crystal & symmetry & theory & calculated energy band gap [eV] \\
\hline
BeIn2O4 & Pnma & HSE06 & 3.38 \\
B$_5$AsP$_4$ & I$\bar{4}$ & r2SCAN+rVV10 & 1.38 \\
SnRbBr$_3$ & Pnma & HSE06+D3 & 1.56 \\
ZnRh$_2$Ca$_2$ & Immm & r2SCAN & 0.00 \\